crystal; method; remark; result
a single Rh adatom at a B step (with a triangular microfacet), with Sn in every second site of its edge, of Rh(111); transition-state theory on RPBE with PBEsol's prefactor; "the same calculation in r2SCAN+rVV10 missed its lab check on barriers; the adatom is metastable, as it's lower once it enters or rearranges the surface; the added element's arrangement is assumed; the prefactor is assumed, and may be tenfold off"; rate constant k(25 °C) per path for descent of the step by the exchange mechanism 6e+10 s⁻¹
a single Ru adatom at a close-packed step of fcc Co(100); transition-state theory on RPBE; "the same calculation in r2SCAN+rVV10 missed its lab check on barriers; the adatom is metastable, as it's lower once it enters or rearranges the surface; the prefactor is assumed, and may be tenfold off"; "rate constant k(25 °C) per path for descent of the step by the exchange mechanism 1.5 s⁻¹; rate constant k(100 °C) per path for descent of the step by the exchange mechanism 430 s⁻¹; rate constant k(250 °C) per path for descent of the step by the exchange mechanism 280000 s⁻¹; rate constant k(400 °C) per path for descent of the step by the exchange mechanism 9.9e+06 s⁻¹"
lone copper adatom at a B step on Cu(111) whose edge has tungsten in every second site; transition-state theory on RPBE with PBEsol's prefactor; "the same calculation in r2SCAN+rVV10 missed its lab check on barriers; the added element's arrangement is assumed; the prefactor is assumed, and may be tenfold off; only a scale, as the barrier is under 3 kT"; "rate constant k(25 °C) per path for descent of the step by the exchange mechanism 2.3e+11 s⁻¹; rate constant k(100 °C) per path for descent of the step by the exchange mechanism 3.6e+11 s⁻¹; rate constant k(250 °C) per path for descent of the step by the exchange mechanism 5.8e+11 s⁻¹; rate constant k(400 °C) per path for descent of the step by the exchange mechanism 7.7e+11 s⁻¹"
a single Ir adatom at a B step (with a triangular microfacet), with Zn in every second site of its edge, of Ir(111); transition-state theory on PBEsol with r²SCAN+rVV10's prefactor; "the same calculation in r2SCAN+rVV10 missed its lab check on barriers; the adatom is metastable, as it's lower once it enters or rearranges the surface; the added element's arrangement is assumed; the prefactor is assumed, and may be tenfold off"; "rate constant k(25 °C) per path for descent of the step by the exchange mechanism 3.5e+07 s⁻¹; rate constant k(100 °C) per path for descent of the step by the exchange mechanism 3.2e+08 s⁻¹; rate constant k(250 °C) per path for descent of the step by the exchange mechanism 4.1e+09 s⁻¹; rate constant k(400 °C) per path for descent of the step by the exchange mechanism 1.7e+10 s⁻¹"
isolated Cu adatom at the B-type step (triangular microfacet) on Au(111); transition-state theory on PBEsol with r²SCAN+rVV10's prefactor; "the same calculation in r2SCAN+rVV10 missed its lab check on barriers; the prefactor is assumed, and may be tenfold off"; "rate constant k(25 °C) per path for descent of the step by the exchange mechanism 7e+07 s⁻¹; rate constant k(100 °C) per path for descent of the step by the exchange mechanism 5.8e+08 s⁻¹; rate constant k(250 °C) per path for descent of the step by the exchange mechanism 6.5e+09 s⁻¹; rate constant k(400 °C) per path for descent of the step by the exchange mechanism 2.5e+10 s⁻¹"
single ruthenium adatom at the Cu-substituted A step (square microfacet) of Ru(0001), Cu in every third edge site; transition-state theory on r²SCAN+rVV10 with PBEsol's prefactor; "this method missed its lab check on barriers; the slab's magnetism may be an artefact; the added element's arrangement is assumed; the prefactor is assumed, and may be tenfold off"; "rate constant k(25 °C) per path for descent of the step by the exchange mechanism 220000 s⁻¹; rate constant k(100 °C) per path for descent of the step by the exchange mechanism 6.2e+06 s⁻¹; rate constant k(250 °C) per path for descent of the step by the exchange mechanism 2.7e+08 s⁻¹; rate constant k(400 °C) per path for descent of the step by the exchange mechanism 2.2e+09 s⁻¹"
isolated aluminum adatom at an A step on Al(111); transition-state theory on r²SCAN+rVV10; "this method missed its lab check on barriers; the prefactor is assumed, and may be tenfold off; only a scale, as the barrier is under 3 kT"; "rate constant k(25 °C) per path for descent of the step by the exchange mechanism 7.7e+11 s⁻¹; rate constant k(100 °C) per path for descent of the step by the exchange mechanism 9.7e+11 s⁻¹; rate constant k(250 °C) per path for descent of the step by the exchange mechanism 1.3e+12 s⁻¹; rate constant k(400 °C) per path for descent of the step by the exchange mechanism 1.5e+12 s⁻¹"
single Cu atom adsorbed at a close-packed step of Mo(110); transition-state theory on r²SCAN+rVV10; "this method missed its lab check on barriers; the slab's magnetism may be an artefact; the prefactor is assumed, and may be tenfold off"; "rate constant k(25 °C) per path for descent of the step by the exchange mechanism 1.8e-06 s⁻¹; rate constant k(100 °C) per path for descent of the step by the exchange mechanism 0.0067 s⁻¹; rate constant k(250 °C) per path for descent of the step by the exchange mechanism 78 s⁻¹; rate constant k(400 °C) per path for descent of the step by the exchange mechanism 14000 s⁻¹"